Calculated properties

At the PBEsol level, BaSrHfS₄ [Cmmm] (-0.5% biaxial strain in the (001) plane) (remark: doubtful) shows a harmonic average of the effective mass of holes over crystal directions of 0.822 mₑ. According to r2SCAN+SOC, La₂Sc₂HfZrPt₄ [C222] (+2.25% shear strain between [100] and [001]) has a DOS within ~0.2 eV of E_F of 0.811 states/eV per atom. At the v2-sregTM level, ZrCo5NiGe6 [Cmm2] (+1% biaxial strain in the (010) plane) shows a DOS within ~0.4 eV of E_F of 0.664 states/eV per atom, a spin polarization near the Fermi level of 8.17 % and a maximum spin magnetic moment on a single atom of 0.313 Bohr magnetons. At the HSE12s level, Hf₄BP₃ [Pm3̄m] (at 6 GPa) shows a theoretical band gap E_g of 0.00 eV. According to PBEsol, TiGeO₄ [I4̄m2] has a V/N of 11.1 Å³ per atom. At the HSE06 level, double perovskite La₂CoPtO₆ (spins ferromagnetic) shows a net spin moment of 0.30 μB per atom. According to PBEsol+SOC, PbCoF₄ [C2/m] has a theoretical band gap E_g of 0.46 eV. According to LDA (VWN), NaInO2 [R-3m] has a theoretical band gap E_g of 1.95 eV. Experimentally, it has a band gap of 3.9 eV (powder). At the r2SCAN level, La₆LuSe₈ [Fm3̄m] shows a theoretical band gap E_g of 0.00 eV. According to PBEsol, CoB2PbO6 [R-3] (remark: doubtful: the run may have ended in a false, metastable or unconverged electronic or spin state) has an E_f of -1.67 eV/atom. According to PBEsol, Co₄CuRuAl₂ [Cmmm] has a DOS within ~0.2 eV of E_F of 1.170 states/eV per atom, a spin polarization near the Fermi level of -49.47 %, a maximum spin magnetic moment on a single atom of 0.571 Bohr magnetons, a magnetocrystalline anisotropy energy E_MCA (positive favors an easy axis) of -0.069 meV per atom, a magnetocrystalline anisotropy constant K (K > 0 for an easy axis) of -0.965 MJ/m³ and an orbital magnetic moment μ_L of the most magnetic species of 0.034 Bohr magnetons. At the r2SCAN level, TiZr₅N₅ [C2/m] shows a theoretical band gap E_g of 0.00 eV. According to evGW@r2SCAN, Rb₂SrSn₂S₄ [C2/m] (+2% biaxial strain in the (001) plane) has a theoretical band gap E_g of 2.08 eV. At the SCAN level, ScTaRuIn [P4mm] shows a DOS within ~0.2 eV of E_F of 0.756 states/eV per atom and a ⟨v_F⟩ of 2.329 10⁵ m/s. According to r2SCAN+SOC, Ta2WGe2 [P4/mbm] (-3% biaxial strain in the (001) plane) has a DOS within ~0.2 eV of E_F of 0.497 states/eV per atom, a strain energy per atom of 32.34 meV per atom and an average in-plane normal stress (+ tensile, − compressive) of -10.77 GPa. At the HSE06+D3 level, C18H4F4N4S4 [P-1] (at 3 GPa) shows a longest center-to-vertex distance in the H coordination polyhedron of 1.080 Å and a volumetric strain of -14.48 %. According to PET-MAD-S 1.6 (machine-learned potential), Cu₄SnPbS₄Se₂ [Cm] (remark: without LO-TO splitting) has a highest phonon wavenumber at q = 0 (without LO–TO splitting) of 311 1/cm. According to PET-MAD-S 1.6 (machine-learned potential), CaIrInSn [Cmc2₁] (at 2 GPa) has a V/N of 21.8 Å³ per atom. At the PBEsol level, Pt₂AgNiSi₄ [Pm] (+3% biaxial strain in the (001) plane) shows a V/N of 14.9 Å³ per atom. At the MACE-MPA-0 (machine-learned potential) level, Ba₂Pd₂TeSeO₁₂ [C2] shows an incompressibility of 87 GPa. At the r2SCAN level, cesium tetrabromomanganate (Cs₂MnBr₄) [I4/mmm] (remark: not the ground state) shows a theoretical band gap E_g of 2.37 eV. According to r2SCAN+rVV10, InGaTe₂ [I222] (at 1 GPa) has a V/N of 28.9 Å³ per atom. According to LAK, Ag₂MnWO₆ [R3] has a harmonic average of the effective mass of holes over crystal directions of 1.911 mₑ and a maximum spin magnetic moment on a single atom of 2.913 Bohr magnetons. At the WC level, RuMn₂Al₃ [P4/mmm] (remark: doubtful: it includes the strain energy of another functional's geometry) shows an E_f of -0.35 eV/atom. According to LDA, La₄ScGa₃O₁₂ [P1̄] (remark: doubtful: it includes the strain energy of another functional's geometry) has an E_f of -3.20 eV/atom. According to rVV10, C₁₄H₄S₁₂ [P1̄] (+3% uniaxial strain along [010], other dimensions held) has a strain energy per atom of 1.143 meV per atom and a uniaxial stress σ (positive in tension) of 0.720 GPa. At the PBEsol+DMFT level, V4CrS4 [I4/m] shows a max. long-lived d moment (PM state) of 0.330 Bohr magnetons, a highest instantaneous on-site magnetic moment of the d electrons of 1.886 Bohr magnetons and a mass enhancement factor of 1.329. At the LDA level, ZrMoSi₂C₄ [P3m1] shows a DOS within ~0.2 eV of E_F of 0.313 states/eV per atom. At the r2SCAN level, TiSi₄C₅ [R3m] shows a mass density of 3.362 g/cm3, a mean nearest-neighbour distance of 1.899 Å, a lattice parameter along the a axis of 3.125 Å, a unit-cell parameter c of 38.58 Å and an average of the 4 shortest interatomic distances from the Ti site of 1.997 Å. At the HSE06 level, Sc₈Si [I4/mmm] (on the lattice of Hf8Si) shows a theoretical band gap E_g of 0.00 eV. According to SevenNet-0 (machine-learned potential), AgZn2GaO4 [I-42m] has a V/N of 13.2 Å³ per atom. At the PBEsol level, FePtNi₄ [Cmmm] shows a net spin moment of 0.97 μB per atom.